Calculated properties

crystal, symmetry, method, result
CaMg3Ta2N6, C2/m, r2SCAN, electron mass (along b) 0.25 m_e; electron mass (along c) 0.34 m_e; electron mass (normal to the bc plane) 2.9 m_e
Fr2ZnF4, I4/mmm, r2SCAN, electron mass (in the ab plane) 0.40 m_e; electron mass (along c) 0.36 m_e
Pb2Te2O7, Cm, r2SCAN, electron mass (at 18° from [10−1]) 0.53 m_e; electron mass (along b) 1.1 m_e; electron mass (at 3° from [101]) 1.5 m_e
ScPuCl5, C2/c, r2SCAN+rVV10, electron mass (along b) 3.1 m_e; electron mass (at 3° from a) 3.3 m_e; electron mass (at 3° from the normal to the ab plane) 11 m_e
KS6Br, P-1, r2SCAN+rVV10, electron mass (at 6° from a) 0.55 m_e; electron mass (at 16° from [111]) 2.3 m_e; electron mass (at 30° from b) 5.5 m_e
C3H7NO7Zn, P212121, r2SCAN+rVV10, electron mass (along c) 3.0 m_e; electron mass (along b) 5.9 m_e; electron mass (along a) 12 m_e
Nb12MoO33, P1, r2SCAN, electron mass (along a) 0.43 m_e; electron mass (at 12° from c) 1.8 m_e; electron mass (at 10° from the normal to the ac plane) 3.1 m_e
KMnSn2Cl8, P-1, r2SCAN+U+rVV10, electron mass (at 2° from [1−11]) 0.79 m_e; electron mass (at 23° from b) 2.5 m_e; electron mass (at 12° from [10−1]) 14 m_e